First-principles data

Crystal	Functional	Adatom energy at the step bottom relative to the terrace [eV]
isolated Al adatom at the A-type step (square microfacet) of Cu(111)	DFT (PBEsol)	-0.843